DFT results

r2SCAN gives a Ga atom (bonded to 4 O; 3.89 Å from the defect) at an O vacancy (charge 0; the missing O was bonded to 2 In, 1 Ga and 1 Zn; nearest metals Ga at 1.7 Å, In at 2.0 Å, In at 2.2 Å, Zn at 2.2 Å and Zn at 3.1 Å) in amorphous In-Ga-Zn oxide (In:Ga:Zn = 2:1:1) (remark: not checked against measurements; a learned potential made the glass; it may ionize in a larger cell; with the core hole its sign may differ) a ΔEB(Ga 1s, initial state) with respect to the pristine-film Ga average of 0.00 eV and a Ga 1s binding energy shift in the initial-state approximation, relative to the same atom without the defect of 0.13 eV.
r2SCAN with HSE06 band edges predicts that interstitial Zn in diamond-cubic Ge [Fd-3m] (remark: a lower state may be missing; this method missed its lab check) has a lower limit of the stable charge states of 0.00 e.